- Cl-covered monoclinic HfO$_2$($\bar{1}$11), 9.2 Cl atoms/nm², reaction Hf(CF3COO)* + 3 Cl* → Hf vacancy + HfCl3(CF3COO)(g) at a top Hf atom (originally bonded to 4 O and 3 Cl), 1.31 nm² slab cell: rev-vdW-DF2//r²SCAN+rVV10 (remark: not checked against measurements; includes the strain of a crowded layer; may include a rearrangement of the surface) ΔE$_{des}$ of the etch product 1.98 eV
- CH$_3$OH* → CH$_3$O* + H* on Ru(0001) with 0.6 p-cymene molecules per nm² preadsorbed, 1.59 nm² cell, cymene: p-cymene: rev-vdW-DF2 (remark: this method missed its lab check on clean surfaces' barriers; the clean surface's cell may differ in width) change in transition-state energy from the clean surface, with both energies relative to the gas 0.01 eV
- Cl substituting for Si at the coincidence interface of Si-terminated NiSi2(111) with Ta-terminated WC-type TaN(0001), one solute atom per 0.88 nm², matched at 7:12 surface cells, rotated by 10.9°, TaN strained by -1% and -1%: DFT (PBEsol) (remark: the same calculation in r2SCAN missed its lab check; an idealized interface, with no sites tried inside the TaN; the conductor would break within itself first) Rice-Wang change in work of separation per solute atom, solute on the TaN fracture surface (negative if embrittling) -4.04 eV
- Ni(111)/wz-Al$_{0.67}$Sc$_{0.33}$N(0001)/Ni(111) heterostructure under short-circuit conditions, single-domain film of 8 cation layers, minority cations ordered in zigzag chains, sharp interfaces, fcc Ni electrodes strained to the film lattice: LDA on r²SCAN+rVV10 geometries (remark: not checked against measurements) out-of-plane electric field in the film (negative when opposite to the polarization) 0.5 MV/cm
- Si dangling bond (backed by two C and one N) with an added Cl near the nitrided SiO$_2$/4H-SiC(11$\bar{2}$0) interface, d = 0.7 Å into 4H-SiC from interface 1: hybrid DFT (HSE06) (remark: one site in one model; the site was built around H, so may be tight; a lower structure may be missing; includes a wider rearrangement of the stack; not checked against measurements) reaction energy of defect passivation against molecular Cl$_2$, with the Fermi level half the band gap above the 4H-SiC valence band edge (positive if endothermic, negative if exothermic) -3.23 eV, ΔE$_{pass}$ for HCl → 1/2 H$_2$ passivation (exothermic < 0), E$_F$ at midgap of 4H-SiC -2.25 eV
- zinc-blende gallium(III) arsenide, complex formed by a Ga antisite on the As site and Li in an interstitial position, charge -1, C3v symmetry, atom: the defect's Li, with 7 Ga and 3 As as neighbours: DFT (r2SCAN) largest eigenvalue of the on-site force-constant matrix (all other atoms held fixed) 4.06 eV/Å², intermediate principal value of the onsite force-constant tensor Φ$_{ii}$ (all other atoms clamped) 2.99 eV/Å², self-force constant along the softest principal axis with the rest of the lattice frozen 2.94 eV/Å²
- clean Co(0001) surface, surface Co atom (bonded to 9 Co, and to Al and Cl of the adsorbate; 0.1 Å above the adsorbate-free surface's top heavy atom) beside the adsorbed product of the step AlCl3 → AlCl2* + Cl*, surface coverage 1.19 nm⁻²: PBEsol ΔSCF on r²SCAN+rVV10 geometries (remark: its lab check passed, but had no case like this; its calibration, in a metal, may not carry over; the product may have lower forms; about the mean of a spin-split line) BE(Co 2p3/2) relative to the Fermi edge with single-line experimental calibration 778.12 eV
- non-crystalline SiO$_2$ bearing 4.1 surface OH groups per nm², reaction O-H* + SiMe4 → O-SiMe3* + CH4 (first ligand exchange), A$_{cell}$ = 1.45 nm²: r²SCAN+rVV10 (remark: one patch of a glass that a learned potential made; the reference surface relaxed to a lower form) top of the slab's occupied states referenced to vacuum before the step -7.91 eV, slab ε$_{LUMO}$ referenced to the vacuum level (before reaction) -1.75 eV, E$_{HOMO}$ − E$_{vac}$ of the slab after the reaction step with any gaseous product removed -7.58 eV, post-reaction slab LUMO (vs. vacuum, any volatile product removed) -1.56 eV